r2SCAN meta-GGA gives TiPtGa(11-20) surface (P6₃/mmc, #194) (slab: large) a r²SCAN adsorption energy of S of -2.553 eV.
r2SCAN meta-GGA predicts that A15 trimolybdenum silicide (remark: −3.44 eV on another face) has a r²SCAN adsorption energy of S of -2.70 eV.
r2SCAN meta-GGA predicts that NpGe₃(111) surface (Pm-3m, #221) has a r²SCAN adsorption energy of S of -0.80 eV.